- α-cristobalite SiO2(101) with 4.9 single silanols per nm², reaction O-Ti(OEt)3* + H2O → O-Ti(OH)(OEt)2* + EtOH (co-reactant's ligand exchange; following O-H* + Ti(OEt)4 → O-Ti(OEt)3* + EtOH; the grafted Ti is bonded to one O of the surface), 1.63 nm² cell: HSE06-D3(BJ)//r2SCAN+rVV10 with a CCSD(T) cluster correction (remark: not checked against measurements) adsorption energy prior to reaction (negative values indicate binding) -0.67 eV, E_rxn (non-interacting reactants to non-interacting products) 0.39 eV, ΔE (separated reactants → adsorbed products, before desorption) -0.59 eV, E_des of the gas-phase product 0.97 eV